Calculated properties

We ran r²SCAN+rVV10 on the reaction Ru(tmm)(CO)3 → Ru(tmm)(CO)2* + CO* (Ru(tmm)(CO)3 = tricarbonyl(trimethylenemethane)ruthenium) at a full inhibitor layer of N,N-dimethylaniline (bound by PhNMe2 → C8H10N* + ½ H2; 2.2 per nm²) on bare TiN(100) surface (surface cell area 1.78 nm²) and found that its Bader charge of the reacting Ti atom at the transition state is 1.89 e, its Bader charge of the reacting Ru atom at the transition state is 0.82 e and its Bader charge of the reacting C atom at the transition state is 1.04 e.